HSE run on CoH₄NaSr (I4̄m2, no. 119) finished: calculated Eg^dir = 0.77 eV
r2SCAN with independent particles and r2SCAN's gap, at long wavelengths run on Cs₂F₇Sb (Fm3̄m, no. 225), gap: own, wavelength: 589, thickness: 500 finished: static refractive index in the independent-particle approximation = 1.64, Δn(ω→0) in the IPA = 0.000
r2SCAN+D4 run on AlBr₃Cl₄Te (P6₃mc, no. 186) finished: formation energy = -1.07 eV/atom
r²SCAN run on BaAg3Sb2 (P6/mmm) finished: volume per atom = 26.2 Å3/atom
r2SCAN+rVV10 run on HfNd₃Sb₅ (P6₃/mcm, no. 193) finished: theoretical density = 8.28 g/cm3, E_hull (compound itself excluded from the hull) = 20 meV per atom, electronic DOS g(EF) = 0.37 per eV per atom
GW (G₀W₀@r2SCAN) run on hafnium titanate (Cmm2, no. 35) finished: calculated band gap = 4.57 eV [expt.: HfTiO4 (orthorhombic, Pbcn): optical gap = 3.42 eV (film, annealed, indirect allowed transition, XPS Hf:Ti 0.38:0.62, optical absorption)]
r2SCAN+rVV10 run on PdTe (R-3m) finished: formation energy = -0.30 eV/atom [expt.: PdTe (P63/mmc): formation enthalpy = -39 kJ/mol (298 K)]
r²SCAN run on Li₄LuNaO₈Si₂ (Pbcm, no. 57) finished: fully quasi-harmonic mean linear thermal expansivity at T = 300 K computed with r2SCAN = 12.2 ppm/°C, r²SCAN fraction of the positive part of CTE(300 K) compensated by modes with γi < 0 = 0.0 %, mean linear CTE mismatch with 17 × 10⁻⁶/K at 300 K (r2SCAN) = 5.5 ppm/°C